Ru4Ir in R-3m, rhombohedral, Cu_Ir, 1 in 7 by PET-OMat-S (machine-learned potential) => substitution energy E_sub 0.72 eV
InAl3PAs3 in P3m1, Se substituting for P (next to 3 Al and 1 In), 1 in 6 by hybrid DFT (HSE06) => calculated max. energy gap near EF 1.410 eV, calculated energy gap between occupied and unoccupied states 0.000 eV
In2GaPSb2 in I-4m2, tetragonal, (100)-oriented surface, 10.9 Å film by mBEEF (remark: doubtful: it includes the strain energy of another functional's geometry) => specific surface energy 0.49 J m-2
BaAuSn in Imm2, orthorhombic, (100)-oriented surface, 7.4 Å film by PET-OMat-S (machine-learned potential) => specific surface energy 0.52 J m-2
Ca4Zn3Sn in R-3m by DFT (r2SCAN) => cell length a 5.225 Å, unit-cell edge length c 25.83 Å
MgZn2O3 in P-3m1, trigonal, (10-10)-oriented surface, 5.2 Å film by DFT-PBEsol => E_vac − E_VBM 4.98 eV
UCuAs2 in P4/nmm by DFT (r2SCAN) => N(E) within ~0.4 eV of EF 0.693 states/eV per atom, spin polarisation in the vicinity of the Fermi level 74.17 %, largest on-site spin moment 2.287 Bohr magnetons
Al2S3 in C2/m, (100) surface, 7.4 Å film by LAK (remark: doubtful: it includes the strain energy of another functional's geometry) => specific surface energy 0.15 J m-2